DFT results

gaseous HfMe4, name: tetramethylhafnium / ωB97M-V without VV10//ωB97X-D3(BJ) / dipole moment: 0.01 D
isolated system of one neutral silicon atom and one neutral palladium atom, lowest state identified, negative values mean the palladium end is negative / scalar-relativistic r²SCAN / μ(R = 0.5 Å): 0.50 D / μ(R = 0.6 Å): 3.64 D / μ(R = 0.7 Å): 2.08 D / μ(R = 0.8 Å): 2.21 D / μ(R = 0.9 Å): 4.38 D / μ(R = 1 Å): 3.28 D
gaseous Al(C2H5)2(CH3O) / PBE0-D3(BJ) / electric dipole moment: 0.98 D / HOMO energy: -6.98 eV / calculated HOMO-LUMO gap: 6.58 eV / zero-point vibration energy: 449.2 kJ mol⁻¹ / standard-state entropy at 298 K: 443 J/(mol K)
gaseous SeBr(NH2), name: amidobromoselenium / ωB97M-V without VV10//ωB97X-D3(BJ) / dipole moment: 1.83 D
isolated system of one neutral strontium atom and one neutral tungsten atom, lowest state identified, negative values mean the tungsten end is negative / scalar-relativistic r²SCAN / μ(R = 0.8 Å): -1.16 D / μ(R = 0.9 Å): -0.57 D / μ(R = 1 Å): -0.56 D / μ(R = 1.1 Å): -0.41 D / μ(R = 1.2 Å): -0.36 D / μ(R = 1.3 Å): -0.50 D
gaseous In(C6H14NS)2Cl (C6H14NS has SMILES CN(C)CC(C)(C)[S-]), from the crystal with space group P212121, 4 formula units per primitive cell / rev-vdW-DF2 / dipole moment: 1.58 D / d_avg(In–Cl): 2.438 Å / d_avg(In–S): 2.452 Å / d_avg(In–N): 2.498 Å
isolated system of one neutral arsenic atom and one neutral platinum atom, lowest state identified, negative values mean the platinum end is negative / scalar-relativistic r²SCAN / μ(R = 0.8 Å): -2.01 D / μ(R = 0.9 Å): -1.04 D / μ(R = 1 Å): -1.93 D / μ(R = 1.1 Å): -1.29 D / μ(R = 1.2 Å): -1.27 D / μ(R = 1.3 Å): -0.73 D
isolated system of one neutral vanadium atom and one neutral gold atom, lowest state identified, negative values mean the gold end is negative / scalar-relativistic r²SCAN / μ(R = 2.2 Å): -1.87 D
gaseous B(NMe2) / PBE0-D3(BJ) / dipole moment: 4.16 D / HOMO level: -6.12 eV / calculated HOMO–LUMO gap: 5.12 eV / zero point energy: 220.0 kJ mol⁻¹ / S° at T = 298 K: 289 J/(mol K) / wavenumber of the strongest IR-active mode in the harmonic approximation: 1574 cm⁻¹
an isolated pair of neutral Ne and Y atoms, lowest electronic state found, positive if the Y end is positive / scalar-relativistic r²SCAN / μ(R = 3 Å): -0.82 D / μ(R = 3.25 Å): -0.57 D
gaseous BF(OH2), name: aquafluoroboron / ωB97M-V without VV10//ωB97X-D3(BJ) / dipole moment: 1.49 D
gaseous CH3CF3, name: 1,1,1-trifluoroethane / ωB97M-V without VV10//ωB97X-D3(BJ) / dipole moment: 2.34 D / rotationally averaged electronic polarisability in the static limit: 4.48 Å^3